Zn₄Cd₂S₂TeSe₃ (Cm, monoclinic) | r2SCAN | E_form: -0.78 eV atom⁻¹
Al₃Ti₄ (P6₃/m, hexagonal) | SG4 (remark: doubtful: it includes the strain energy of another functional's geometry) | E_form: -0.34 eV atom⁻¹
Ti3Te (Pm-3n) | HSE06 | E_form: -0.37 eV atom⁻¹
In₃Tl₅C₆ (Pm, monoclinic) | r2SCAN | E_form: 1.27 eV atom⁻¹